| Crystal | System | Method | Remark | Germanium-73 quadrupole coupling constant (QCC) [MHz] | Voronoi spin population of the atom [electrons] |
|---|---|---|---|---|---|
| α-quartz SiO2 | fluorine-germanium pair (F_i–Ge_Si), charge 0, spin 1/2, about C1 symmetry, nucleus: Ge with 4 O at 1.72 to 1.97 Å and 1 F at 1.82 Å, part of the defect, 1.97 Å from the atom with the most spin | DD-PBE0 on HSE06 geometries | HSE06, which gave the structure, may spread the hole too far | -39.1 | -0.012 |